crystal, system, method, remark, E − E_Pca2_1 [meV per formula unit]
"monoclinic (P21/c) Hf0.5Zr0.5O2 with Sc on 6.25% of the cation sites, compensating vacancies on 1.56% of the O sites and uncompensated vacancies on 3.12% of the O sites", "stress-free, one quasi-random Hf15Zr15Sc2O61 cell", HSE06 on r²SCAN+rVV10 geometries, not checked against measurements, -51.4
"(Gd,Si):ZrO2, tetragonal P42/nmc, 12.5% Gd plus 6.25% Si cation-site substitution with compensating vacancies on 3.12% of O sites", "fully relaxed, single Zr26Gd4Si2O62 SQS", HSE06 on r²SCAN+rVV10 geometries, "the same calculation in r2SCAN+rVV10 missed its lab check; the polar phase is strongly distorted; the tetragonal cell is distorted, and is tetragonal only on average", -58.4